ScIn3S6 (space group P21/m) by PBEsol => transverse speed of sound in a polycrystal 2.439 km/s, elastic Debye temperature 297.7 K
YLuO3 (space group Cm), S substituting for O (site 7 of 9), 1 in 18 by HSE06 => calculated widest gap near the Fermi level 4.987 eV, calculated gap between filled and empty levels 4.987 eV
VWCo$_2$Ge$_2$ (space group Pmn2$_1$) by r²SCAN => density 10.72 g/cm³, mean distance to the nearest neighbour 2.380 Å, lattice constant a 3.604 Å, lattice constant b 6.121 Å, lattice constant c 6.994 Å, mean distance from V to its 11 nearest neighbours 2.711 Å
Fe2Ni7 (space group P-31m) by optB88-vdW (remark: doubtful: it includes the strain energy of another functional's geometry) => formation energy -0.03 eV/atom
Cs$_4$HBr$_3$ (space group Cmmm), H$_\text{i}^{0}$, cell size N$_{atoms}$ = 32 by r²SCAN => net spin moment of the cell 1 μB, largest spin moment on one atom 0.025 μB
Co$_4$Pt$_2$Cu(11$\bar{2}$0) surface (space group R$\bar{3}$m), 6.5 Å thin film by PBEsol => calculated band gap 0.00 eV
Sc$_3$Rh$_2$In$_3$(10$\bar{1}$0) surface (space group P$\bar{6}$2m), 19.2 Å thin film by PBEsol (remark: doubtful) => density of states within about 0.2 eV of the Fermi level 0.601 states/eV per atom
MgScZrIr(110) surface (space group F$\bar{4}$3m), 18.8 Å thin film by SCAN+rVV10 (remark: doubtful: the cells may differ in a second way, such as a distortion that only some of them made, so their differences needn't come from the stated change) => work function 3.14 eV
Ga2PAs, (010) film, about 14 Å thick ({11-20} on the underlying hexagonal axes), with N for the outermost As by PBEsol => calculated smallest direct gap 0.314 eV
rhombohedral As$_2$Te$_3$, Si$_\text{Te}$ (3-fold site), 1 out of 21 by PBEsol (remark: doubtful: it includes the strain energy of another functional's geometry) => substitution energy 1.49 eV
CaNb2Ru3 (space group P4/mmm) by OFR2 => density of states within about 0.4 eV of the Fermi level 0.629 states/eV per atom
Cu3In2GaSe6 (space group C2), Cd substituting for Cu (site 2 of 4), 1 in 6 by MACE-MPA-0 (machine-learned potential) => substitution energy -0.17 eV
PtN$_2$O$_2$ (space group R$\bar{3}$m), Co$_\text{Pt}$, 1 out of 7 by r²SCAN+rVV10 => substitution energy -0.22 eV
VHfTaC$_3$(110) surface (space group I4mm), 4.4 Å thin film by HSE06 (remark: doubtful: it includes the strain energy of another functional's geometry) => surface energy 1.67 J/m2
HfPd$_{14}$Ag (space group P4/mmm), V$_\text{Pd}^{0}$ (site 5 of 5), cell size N$_{atoms}$ = 32 by vdW-DF-cx => density of states within about 0.4 eV of the Fermi level 1.140 states/eV per atom
scheelite LuVO$_4$(101) surface, 13.5 Å thin film by HSE12s => ionization potential 7.36 eV
Sc$_4$P$_3$S (space group Cmmm) by PBEsol => transverse speed of sound in a polycrystal 4.520 km/s, elastic Debye temperature 569.9 K
SnPb$_2$Cd$_2$S$_5$ (space group Cm) by MS-PBEl (remark: doubtful: it includes the strain energy of another functional's geometry) => energy of mixing from Pb3Cd2S5 and Sn3Cd2S5 in the C2/m structure -1.670 meV/atom
Nb2Se3Te (space group P-6m2) by r²SCAN+D3(BJ) => density of states within about 0.4 eV of the Fermi level 0.770 states/eV per atom
Y$_6$Rh$_5$Pd (space group Cmmm), V$_\text{Rh}^{0}$ (site 2 of 3), cell size N$_{atoms}$ = 36 by HSE06 => density of states within about 0.4 eV of the Fermi level 0.419 states/eV per atom
B2 FeSi, Ir$_\text{Si}$, 1 out of 16 by HSE06 (remark: doubtful: the average over energy may be far from the value at the Fermi level itself, and can even change the other way) => density of states within about 0.4 eV of the Fermi level 0.235 states/eV per atom
Mg$_5$ZnIn$_2$ (space group C2/m), Zn$_\text{In}^{0}$, cell size N$_{atoms}$ = 32 by r²SCAN => mean outward shift of the defect site's first shell of neighbours -0.060 Å, largest shift of a host atom 0.098 Å
Au$_4$Ag$_3$In$_2$ (space group C2/m) by PET-MAD-S 1.6 (machine-learned potential) => lowest optical phonon at the zone centre (negative if imaginary) 39.05 cm⁻¹
Hf$_3$TiNi$_4$Si$_4$ (space group P$\bar{4}$3m) by MACE-MPA-0 (machine-learned potential) => volume 15.6 Å³/atom
ZrBr2I2 (space group P-1), neutral Br vacancy, 30-atom cell by PBE0 => calculated gap between filled and empty levels 2.147 eV, net spin moment of the cell 1 μB, largest spin moment on one atom 0.394 μB
Al3N2P (space group Cm), neutral Al vacancy (site 2 of 6), 36-atom cell, from the pure elements by r²SCAN+rVV10 (remark: doubtful: it includes the strain energy of another functional's geometry) => formation energy 4.88 eV
Ga2PSb (space group I-42d), (110) surface, 8.2 Å film by PBEsol+D3(BJ) => electron affinity 3.93 eV
LiPVO$_4$F (space group P$\bar{1}$), Sn$_\text{P}$, 1 out of 4 by r²SCAN-L => net spin moment of the cell 7 μB, largest spin moment on one atom 1.827 μB
Na$_2$HOBr(010) surface (space group P2$_1$/m), 5.6 Å thin film by r²SCAN+D4 => ionization potential 5.22 eV
Ta$_7$NbC$_8$ (space group P2/m), Si$_\text{C}$ (site 4 of 4), 1 out of 16 by SG4 (remark: doubtful: it includes the strain energy of another functional's geometry) => substitution energy 3.53 eV
CrIr$_5$ (space group Cmmm) by HSE06 (remark: doubtful: it includes the strain energy of another functional's geometry) => formation energy -0.11 eV/atom
TaNb$_2$WCo$_8$ (space group P3m1), Zr$_\text{Nb}$ (next to 12 Co, 1 Nb and 3 W), 1 out of 6 by MACE-MPA-0 (machine-learned potential) => substitution energy -0.19 eV